{"compound": "ordered Hf1.5Zr1.5N2", "space_group": "C2/m", "system": "uniaxial strain ε = +3% along [001]", "method": "DFT (PBE)", "lattice constant a [Å]": 15.64, "lattice constant b [Å]": 3.230, "lattice constant c [Å]": 5.790, "density [g/cm³]": 9.895, "mean distance to the nearest neighbour [Å]": 2.280, "shortest distance from Zr to its first shell of neighbours [Å]": 2.274}
{"compound": "Ga3InCu4O8", "space_group": "C2/m", "system": "+0.8% biaxial strain parallel to (001)", "method": "DFT-LDA", "lattice constant a [Å]": 23.39, "lattice constant b [Å]": 3.036, "lattice constant c [Å]": 5.228, "density [g/cm³]": 6.505, "mean distance to the nearest neighbour [Å]": 1.866, "shortest distance from Cu to its first shell of neighbours [Å]": 1.813}